Q: What does r2SCAN give for C7 V8 (space group P4_332) (T = 600 K)?
A: The 50% thermal conductivity accumulation frequency is 122 cm^-1 and the 90% thermal conductivity accumulation frequency is 192 cm^-1.

Q: What does r²SCAN+SOC give for holes in Ti2ReB2 (space group P4/mbm) (remark: The undoped crystal's own electrons and holes change the coefficient by 10 μV/K or more up to 10²¹ per cm³ at 300 K, up to 10²¹ at 600 K and up to 10²¹ at 900 K, and the second set's often at heavier doping and lower temperature too. Those values hang on the overlap, and on giving electrons and holes the same relaxation time. r2SCAN can close a real gap. HSE06 gives these bands no gap)?
A: The peak relaxation-time-normalized power factor at room temperature is 0.86 ×10¹⁰ W/(m K² s), the peak relaxation-time-normalized power factor at 600 K is 2.6 ×10¹⁰ W/(m K² s) and the peak relaxation-time-normalized power factor at 900 K is 5.4 ×10¹⁰ W/(m K² s).

Task: estimate the r2SCAN result for Ca3 Ge1 S4 (space group Pmm2) (remark: signs depend on the cell's orientation).
Answer: e15 1.61 C/m², e24 0.41 C/m², e31 -0.10 C/m², e32 0.17 C/m² and e33 0.35 C/m²

Task: estimate the HSE06+SOC result for holes in the valence band of quartz-type boron orthophosphate (space group P3_121).
Answer: absolute Seebeck coefficient S(T = 600 K) at doping level N = 1e+18 cm⁻³ 835 μV/K, absolute Seebeck coefficient S(T = 600 K) at doping level N = 1e+19 cm⁻³ 636 μV/K, absolute Seebeck coefficient S(T = 600 K) at doping level N = 1e+20 cm⁻³ 438 μV/K and absolute Seebeck coefficient S(T = 600 K) at doping level N = 1e+21 cm⁻³ 243 μV/K

Task: estimate the r²SCAN+rVV10 result for Cu1 La1 Se1 Sr1 Te2 (space group Cmcm).
Answer: one-dimensional rms displacement of Sr atoms at 0 K 0.049 angstrom, one-dimensional rms displacement of La atoms at 0 K 0.037 angstrom, one-dimensional rms displacement of Cu atoms at 0 K 0.058 angstrom, one-dimensional rms displacement of Te atoms at 0 K 0.040 angstrom and one-dimensional rms displacement of Se atoms at 0 K 0.043 angstrom

Q: What does r2SCAN give for Ag1 Cu1 F6 (space group R-3) (T = 300 K)?
A: The frequency ω at which the normalized cumulative κ_L of 100 nm grains reaches 50% is 74 cm^-1 and the frequency ω at which the normalized cumulative κ_L of 100 nm grains reaches 90% is 215 cm^-1.

Q: What does r²SCAN+rVV10 give for As2 Bi1 S4 (space group P1) (T = 300 K)?
A: The κ_L is 0.60 W/(m·K), the isotopically pure κ_ph is 0.60 W/(m·K), the κ_L at 100 nm grain size is 0.50 W/(m·K), the thermal diffusivity α (lattice only) is 0.39 mm²/s, the C_V per unit volume is 1.55 MJ/(m³ K) and the anharmonic phonon linewidth as a percentage of phonon frequency (weighted by heat capacity) is 4.4.

Task: estimate the r²SCAN+rVV10 result for C1 Cs1 Er6 I12 (space group R-3) (T = 600 K).
Answer: grain-interior phonon thermal conductivity parallel to a at 100 nm grain size 0.25 W/(m·K), lattice contribution to the thermal conductivity along b within one grain of size 100 nm 0.25 W/(m·K) and single-grain lattice thermal conductivity κ_l (c axis, 100 nm grain) 0.31 W/(m·K)

Task: estimate the r2SCAN result for Sr(OH)Cl (space group P63mc).
Answer: ω_max 3769 cm^-1, centroid of the phonon DOS 555 cm^-1, θ_D (from mean phonon frequency) 1064 K, widest gap in the phonon density of states 3087 cm^-1, zero-point energy correction 103.1 meV atom⁻¹ and specific isochoric heat capacity c_v at T = 298 K 0.552 kJ/(kg K)

Task: estimate the HSE06+SOC result for Ag2 Hg1 S3 Se1 Sn1 (space group Cm).
Answer: thermoelectric power of the undoped crystal at 600 K -474 μV/K and thermoelectric power of the undoped crystal at 900 K -317 μV/K

Q: What does r²SCAN+SOC give for n-type conduction in erbium oxysulphide (space group P-3m1)?
A: The absolute Seebeck coefficient S(T = 900 K) at doping level N = 1e+18 cm⁻³ is -658 μV/K, the absolute Seebeck coefficient S(T = 900 K) at doping level N = 1e+19 cm⁻³ is -460 μV/K, the absolute Seebeck coefficient S(T = 900 K) at doping level N = 1e+20 cm⁻³ is -268 μV/K and the absolute Seebeck coefficient S(T = 900 K) at doping level N = 1e+21 cm⁻³ is -113 μV/K.

Task: estimate the HSE06+SOC result for electrons in Ba2SrB6O12 (space group R-3c).
Answer: absolute Seebeck coefficient S(T = 600 K) at doping level N = 1e+18 cm⁻³ -513 μV/K, absolute Seebeck coefficient S(T = 600 K) at doping level N = 1e+19 cm⁻³ -317 μV/K and absolute Seebeck coefficient S(T = 600 K) at doping level N = 1e+20 cm⁻³ -140 μV/K